formula, space group, functional, result
monoclinic Sc₄NIBr₄, "C2/m, #12", r²SCAN+rVV10, interband imaginary permittivity ε″ at 3 eV 2.5; interband imaginary permittivity ε″ at 5 eV 2.7
tetragonal La₂MgAg₃In₄, "P4̄m2, #115", DFT-r2SCAN, density of states at the Fermi level 0.58 per eV per atom
CoC4O4·4H2O, C2/c, r²SCAN+U+rVV10, C44 2.0 GPa; C55 8.9 GPa; C66 34.2 GPa; C15 5.9 GPa; C25 3.4 GPa; C35 0.4 GPa
tetragonal LiPuOSe, "P4/nmm, #129", DFT-HSE06, calculated band-gap energy 2.22 eV